* an O dangling bond (backed by two Al) with added H near the interface of amorphous Al2O3 on monolayer MoS2, 2.0 Å into the amorphous Al2O3 from interface 2: r2SCAN+rVV10 (remark: one site in one model; a lower structure may be missing; a lower state of another sort isn't counted; not checked against measurements) binding energy (positive if bound) relative to a free H atom (charge 0 before and after) 5.02 eV, binding energy (positive if bound) relative to a free H atom (Fermi level at the VBM of monolayer MoS2) 5.02 eV, binding energy (positive if bound) relative to a free H atom (Fermi level at mid-gap of monolayer MoS2) 4.48 eV, binding energy (positive if bound) relative to a free H atom (Fermi level at the CBM of monolayer MoS2) 3.62 eV
* N dangling bond (backed by two Si) with added H near the interface of SiO2 on Si3N4 (model 2), at a depth of 0.9 Å in amorphous Si3N4 from interface 2: r²SCAN (remark: one site in one model; a lower structure may be missing; not checked against measurements) binding energy (positive if bound) relative to a free H atom (charge 0 before and after) 4.80 eV, binding energy (positive if bound) relative to a free H atom (Fermi level at the VBM of amorphous Si3N4) 4.80 eV, binding energy (positive if bound) relative to a free H atom (Fermi level at mid-gap of amorphous Si3N4) 3.51 eV, binding energy (positive if bound) relative to a free H atom (Fermi level at the CBM of amorphous Si3N4) 1.73 eV